According to DD-r2SCAN, the point defect C_Si in beta-silicon nitride (P6₃/m, no. 176) (spin magnetic moments of 1 and 0 μB in charge states +1 and 0, respectively) (remark: one vibration describes it poorly; from an extrapolated curve; such values missed their lab check) has a Huang Rhys factor (charge +1, from the geometry of charge 0) of 31. At the DD-r2SCAN level, the point defect N_O in rhombohedral lanthanum aluminate (R3̄c, no. 167) (total magnetic moment 0 μB for q = +3 and 1 μB for q = +2, metastable configuration at q = +3) (remark: a lower electronic state was found; one charge is never the lowest (negative U); one vibration describes it poorly; such values missed their lab check) shows a Huang Rhys factor (charge +3, from the geometry of charge +2) of 25, an effective phonon energy (charge +3, along the +3/+2 configuration coordinate) of 54 meV and an effective phonon energy (charge +2, along the +3/+2 configuration coordinate) of 36 meV. According to r2SCAN meta-GGA, the V_C-F_C associate in 4H-silicon carbide (C_k–C_k site pair, M(q = 0) = 1 μ_B, M(q = -1) = 0 μ_B) (remark: one vibration describes it poorly; such values missed their lab check) has a Huang Rhys factor (charge 0, from the geometry of charge -1) of 18, an effective phonon energy (charge 0, along the 0/-1 configuration coordinate) of 31 meV, a Huang Rhys factor (charge -1, from the geometry of charge 0) of 17 and an effective phonon energy (charge -1, along the 0/-1 configuration coordinate) of 28 meV. At the HSE06 hybrid DFT level, the V_Si-P_Si associate in quartz (silica) (P3₂21, no. 154) (spin magnetic moments of 0 and 1 μB in charge states -1 and -2, respectively) (remark: a lower electronic state was found; one charge is never the lowest (negative U); one vibration describes it poorly; from an extrapolated curve; such values missed their lab check) shows a Huang Rhys factor (charge -2, from the geometry of charge -1) of 210. According to HSE06 hybrid DFT, C on O's site in HfZrO4 (Pc) (on the O site with 1 Hf + 2 Zr neighbours at a mean 2.11 Å, net spin 0 μB at charge 0 and 1 μB at charge -1, in a metastable form at charge -1) (remark: one charge is never the lowest (negative U); a lower electronic state was found; one vibration describes it poorly; from an extrapolated curve; such values missed their lab check) has a Huang Rhys factor (charge -1, from the geometry of charge 0) of 83. At the HSE06 hybrid DFT level, the Hᵢ-Ti_Hf associate in monoclinic hafnium oxide (total magnetic moment 1 μB for q = 0 and 0 μB for q = -1, metastable configuration at q = 0) (remark: one charge is never the lowest (negative U); a lower electronic state was found; one vibration describes it poorly; such values missed their lab check) shows a Huang Rhys factor (charge 0, from the geometry of charge -1) of 35, an effective phonon energy (charge 0, along the 0/-1 configuration coordinate) of 94 meV, a Huang Rhys factor (charge -1, from the geometry of charge 0) of 31 and an effective phonon energy (charge -1, along the 0/-1 configuration coordinate) of 76 meV. At the HSE06 hybrid DFT level, the point defect As_N in wurtzite aluminum nitride (spin magnetic moments of 1 and 2 μB in charge states +3 and +2, respectively) (remark: the spin is unsure; a lower electronic state was found; one vibration describes it poorly; such values missed their lab check) shows a Huang Rhys factor (charge +3, from the geometry of charge +2) of 23, an effective phonon energy (charge +3, along the +3/+2 configuration coordinate) of 41 meV, a Huang Rhys factor (charge +2, from the geometry of charge +3) of 55, an effective phonon energy (charge +2, along the +3/+2 configuration coordinate) of 46 meV and an emission width at 0 K (electron capture at charge +3) of 0.53 eV. At the HSE06 hybrid DFT level, the point defect V_Ge in quartz-type germanium dioxide (spin magnetic moments of 1 and 0 μB in charge states -3 and -4, respectively) (remark: one charge is never the lowest (negative U); an unsure charge correction; one vibration describes it poorly; from an extrapolated curve; such values missed their lab check) shows a Huang Rhys factor (charge -3, from the geometry of charge -4) of 140. According to HSE06 hybrid DFT, the point defect Bi_Zn in B4 zinc oxide (spin magnetic moments of 0 and 1 μB in charge states +3 and +2, respectively) (remark: one vibration describes it poorly; such values missed their lab check) has a Huang Rhys factor (charge +3, from the geometry of charge +2) of 32, an effective phonon energy (charge +3, along the +3/+2 configuration coordinate) of 28 meV, a Huang Rhys factor (charge +2, from the geometry of charge +3) of 35, an effective phonon energy (charge +2, along the +3/+2 configuration coordinate) of 28 meV and an emission width at 0 K (electron capture at charge +3) of 0.36 eV.